Within r2SCAN, NdRbO2 [R-3m] is found to have a modulus of the oxygen nuclear quadrupole coupling e²Qq/h of 0.340 MHz and a highest ν_NQR(O) of 0.102 MHz.

Mo4AlTe4Se4 [F-43m] was studied in r2SCAN, where its modulus of the molybdenum nuclear quadrupole coupling e²Qq/h equals 1.40 MHz, its highest ν_NQR(Mo) equals 0.396 MHz, its Vzz(Te) equals 6.62 ×10²¹ V/m², its EFG asymmetry parameter η at the Te site equals 0.10, its Vzz(Se) equals -9.74 ×10²¹ V/m² and its EFG asymmetry parameter η at the Se site equals 0.23.

Within r²SCAN+U, nickel pyrovanadate (Ni2V2O7) [C2/m] is found to have a modulus of the vanadium nuclear quadrupole coupling e²Qq/h of 8.64 MHz and a highest ν_NQR(V) of 1.85 MHz.

Within r2SCAN, FeMnScSi2 [I-4m2] is found to have a modulus of the manganese nuclear quadrupole coupling e²Qq/h of 14.4 MHz, a highest ν_NQR(Mn) of 4.33 MHz, a Vzz(Fe) of -0.77 ×10²¹ V/m², an EFG asymmetry parameter η at the Fe site of 0.00, a Vzz(Si) of -0.57 ×10²¹ V/m² and an EFG asymmetry parameter η at the Si site of 0.29.

Zn2Rb2OS2 [C2/m] was studied in r2SCAN, where its modulus of the zinc nuclear quadrupole coupling e²Qq/h equals 17.4 MHz, its highest ν_NQR(Zn) equals 4.90 MHz, its Vzz(O) equals 10.3 ×10²¹ V/m², its EFG asymmetry parameter η at the O site equals 0.15, its modulus of the oxygen nuclear quadrupole coupling e²Qq/h equals 6.38 MHz and its highest ν_NQR(O) equals 1.90 MHz.

Within r2SCAN, La2TiNbN5 [Cmc21] is found to have a modulus of the niobium nuclear quadrupole coupling e²Qq/h of 63.2 MHz and a highest ν_NQR(Nb) of 9.86 MHz.

Within r²SCAN+U+rVV10, MoK2Br5Cl [C2] is found to have a modulus of the chlorine nuclear quadrupole coupling e²Qq/h of 20.2 MHz and a highest ν_NQR(Cl) of 10.8 MHz.

NaTcF5 [C2/c] was studied in r2SCAN, where its modulus of the technetium nuclear quadrupole coupling e²Qq/h equals 55.3 MHz and its highest ν_NQR(Tc) equals 9.17 MHz.